First-principles data

K₂HfTaO₆ [P4/mmm] by r2SCAN meta-GGA => volume per atom 13 Å³/atom
Sn2VSe5S [Cm] by r2SCAN+D3(BJ) => N(E) within ~0.2 eV of EF 0.223 states/eV per atom, spin polarization ratio near the Fermi energy 78.16 %, maximum local spin moment 1.337 μ_B
Cd₅Hg₂S₇ [R3m] by SevenNet-l3i5 (machine-learned potential) => lowest zone-center optical phonon frequency (negative if imaginary) 18.29 cm^-1
NiAs-type TiTe by MS2 (remark: doubtful: it includes the strain energy of another functional's geometry) => heat of formation -0.7 eV atom⁻¹
C₁₁H₂₄Cl₆In₂Te₂ [P-1] by LC-ωPBE => computed bandgap energy 9.8 eV
C4H12F4O2S2Sn2 [P-1] by HISS+SOC => computed bandgap energy 5.5 eV
Ti₄SnSiC₂ [P-6m2] by PET-OMat-S (machine-learned potential) => volume per atom 14 Å³/atom
Mo2Co5NiAl4 [I4/mmm] by EAM (force field) (remark: doubtful: it relaxed to a cell whose proportions differ from the given one's by over 8%) => lowest zone-center optical phonon frequency (negative if imaginary) 92.16 cm^-1
4H-Ge [P6₃/mmc] by DFT (PBEsol) => lowest zone-center optical phonon frequency (negative if imaginary) 46.82 cm^-1
TaCu₃Al [Cmcm] by optB88-vdW => computed bandgap energy 0.0 eV
Co₂Al₃ [P-3m1], (11-20) biaxial strain, ε∥ = +2%, ε⊥ = 0 by r2SCAN meta-GGA => N(E) within ~0.2 eV of EF 0.796 states/eV per atom, E(ε) − E(0) 11.54 meV/atom, avg. in-plane stress (+ = tension) 6.673 GPa
Ba₅Bi₂OTe [P4/mmm] by MACE-MPA-0 (machine-learned potential) => heat of formation -1.5 eV atom⁻¹